trigonal AlGa2N3 (P-3m1), (10-10) surface, 10.3 Å thick film / WC (remark: doubtful: it includes the strain energy of another functional's geometry) / surface energy σ 3.00 J/m2
tetragonal TiVO4 (P-421m) / GGA-PBE / D(E) averaged from about 0.4 eV below to about 0.4 eV above E_F 0.396 states/eV per atom / degree of spin polarisation around E_F 89.57 % / largest on-site spin moment 0.962 Bohr magnetons